Simulation summary

At the rev-vdW-DF2 level, CHCHCCH* + O* -> CHCCHC* + OH* on Ru (101̄1) (remark: not checked against measurements) shows a ΔE of reaction with adsorbates at infinite separation of 0.28 eV.

At the RPBE//rev-vdW-DF2 level, the reaction Mo(CH2CHCH2)Cp(CO)2* + H* → Mo(CH2CHCH2)(CO)2* + CpH* on Mo(110) (remark: this method puts whole depositions too far uphill) shows a ΔE of reaction with adsorbates at infinite separation of 0.21 eV.